Simulation summary

With PBEsol, we obtain for tetragonal ordered HfGe0.5Si0.5Te [P-4m2] a mean atomic volume of 21.1 Å³ per atom. Calculations on orthorhombic Ti3Nb [Imm2] (biaxial ε_∥ = -1%, (100) plane) with PBE yield an a of 2.839 angstrom, a b of 9.349 angstrom, a c lattice constant of 5.217 angstrom, a volumetric mass density of 5.673 g/cm^3, a mean nearest-neighbour distance of 2.733 angstrom and a minimum first-shell coordination distance d_min of Ti of 2.716 angstrom. With PBE, we obtain for TaWC2 [P3m1] an a of 3.310 angstrom, a c lattice constant of 5.702 angstrom, a volumetric mass density of 11.93 g/cm^3, a mean nearest-neighbour distance of 2.040 angstrom, a minimum first-shell coordination distance d_min of C of 2.006 angstrom and a longest center-to-vertex distance in the C coordination polyhedron of 2.087 angstrom. Calculations on LaRu3GeSi [P-6c2] with PBE yield a DOS within ~0.4 eV of E_F of 0.807 states/eV per atom.